First-principles data

The (010) surface of orthorhombic AgBa6Mg5 (No. 65) (t_film = 9.0 Å) was studied in AM05 (remark: doubtful), where its density of states within about 0.2 eV of the Fermi level equals 0.934 states/eV per atom.

monoclinic Hf2Te8TiZr (No. 12) was studied in r²SCAN+rVV10, where its energy of formation equals -1.0 eV/atom.

Au substituting for Ag in Ag3Te (Pm-3m) (1 in 24) was studied in GGA-PBEsol, where its density of states within about 0.4 eV of the Fermi level equals 0.221 states/eV per atom.

A neutral Cd vacancy in MgCd2Se3 (Imm2) (30-atom cell) was studied in r2SCAN meta-GGA (remark: doubtful: the moment doesn't fit the electron count, so bands are partly filled on this k-mesh), where its net spin moment of the cell equals 1.754 μB and its largest spin moment on one atom equals 0.301 μB.